Computed values

- bare Ru(0001) as against amorphous SiO$_{2}$ with 4.1 × 10¹⁴ OH/cm², initial uptake of (cyclopentadienyl)tris(dimethylamido)hafnium after the inhibitor butanal (100 Pa; a layer with a one-molecule gap in each cell wherever it stays), at 10 Pa precursor: transition-state theory on r2SCAN+rVV10 (no better than guessing on published processes) (remark: this method missed its lab check on sticking probabilities; first steps on ideal surfaces, not a film's selectivity; one patch of a glass that a learned potential made; the slab has a lower form; this approach missed its lab check on selectivity; uptake on Ru(0001) may be too high) lg of the substrate-to-substrate uptake rate ratio, Ru(0001) divided by SiO$_{2}$, T = 150 °C -3.3, lg of the substrate-to-substrate uptake rate ratio, Ru(0001) divided by SiO$_{2}$, T = 250 °C -4.7, lg of the substrate-to-substrate uptake rate ratio, Ru(0001) divided by SiO$_{2}$, T = 350 °C -5.7